Calculated properties

DFT (PBEsol) predicts that ScInN2 (R-3m) (-2.4% biaxial strain in the (10-10) plane) has a strain component in the direction normal to (10-10) of 1.463 %.